First-principles data

With HSE06-D3(BJ)//r2SCAN+rVV10 with a CCSD(T) cluster correction, we obtain for the etch step (*NH)SiF3 + HCl(g) → *NH2 + SiClF3(g) (HCl breaking the last Si-N back bond) on (101) surface of α-cristobalite SiO2 with a single-silanol density of 4.9 nm⁻² (periodic slab with a lateral area of 1.63 nm²) (remark: not checked against measurements; the reference surface relaxed to a lower form) an adsorption energy before reaction (negative if bound) of -0.39 eV, a reaction energy (from the separated reactants to the separated products) of 0.08 eV, a reaction energy (from the separated reactants to the adsorbed products, before desorption) of -0.22 eV and a desorption energy of the gaseous product of 0.31 eV.

With RPBE//r2SCAN+rVV10, we obtain for the reaction Ge-H* + SiH(NMe2)3 → Ge-NMe2* + SiH2(NMe2)2 (ligand's swap with surface hydrogen) on Ge(100)-(2×1), with one H on each dimer atom (1.28 nm² cell) (remark: not checked against measurements) an adsorption energy before reaction (negative if bound) of 0.47 eV, a reaction energy (from the separated reactants to the separated products) of 0.67 eV, a reaction energy (from the separated reactants to the separated products, at the best site found) of 0.65 eV, a reaction energy (from the separated reactants to the adsorbed products, before desorption) of 1.09 eV and a desorption energy of the gaseous product of -0.42 eV.

With HSE06-D3(BJ)//r2SCAN+rVV10, we obtain for the etch step (*Si)2(*SiCl)SiCl + Cl(g) → (*Si)(*SiCl)SiCl2 + *Si• (Cl• breaking the Si-Si back bond; biaxially strained by -2%) on silicon (100)-(2×1) with a single chlorine on each dimer atom (lateral cell area of 1.14 nm²) (remark: not checked against measurements; its electronic state is in doubt; the radical is already chemically bound; without the halogen atom's spin-orbit coupling) an adsorption energy before reaction (negative if bound) of -1.04 eV.